DFT results

According to r2SCAN, TiMn4Sn in F-43m has a logarithmic volume derivative of the magnetic moment of 2.25 and a bulk modulus of elasticity of 52.9 GPa.
At the r2SCAN+rVV10 level, La2N in R-3m shows a logarithmic volume derivative of the magnetic moment of -0.13 and a bulk modulus of elasticity of 48.2 GPa.
According to r2SCAN, Pt9Cr2V in P4/mmm has a logarithmic volume derivative of the magnetic moment of 1.10 and a bulk modulus of elasticity of 244 GPa.
At the r2SCAN level, Sr2Cu3O2Se2 in I4/mmm shows a logarithmic volume derivative of the magnetic moment of -2.05 and a bulk modulus of elasticity of 73.0 GPa.
At the r2SCAN level, Mg3Sc2Y3 in Immm shows a logarithmic volume derivative of the magnetic moment of 0.06 and a bulk modulus of elasticity of 46.0 GPa.
At the r2SCAN level, VCr3AlSe8 in R3m shows a logarithmic volume derivative of the magnetic moment of 0.39 and a bulk modulus of elasticity of 58.8 GPa.
According to r2SCAN, ZnW4V5 in P4/mmm has a logarithmic volume derivative of the magnetic moment of 14.1 and a bulk modulus of elasticity of 208 GPa.
According to r2SCAN, SnCoHo in Pnma (remark: 4f moments left out) has a logarithmic volume derivative of the magnetic moment of 1.21 and a bulk modulus of elasticity of 78.0 GPa.